First-principles data

We ran r2SCAN+rVV10 on ordered TlI0.4Cl0.6 (C2/m, monoclinic) and found that its density is 6.35 g/cm³, its energy above competing phases is 41 meV/atom and its cohesive energy is 2.84 eV/atom. We ran r2SCAN on MgIr6Ga5 (Cmmm, orthorhombic) and found that its density is 15.22 g/cm³, its energy above competing phases is -7 meV/atom, its cohesive energy is 5.38 eV/atom and its states at Fermi level is 0.12 per eV per atom.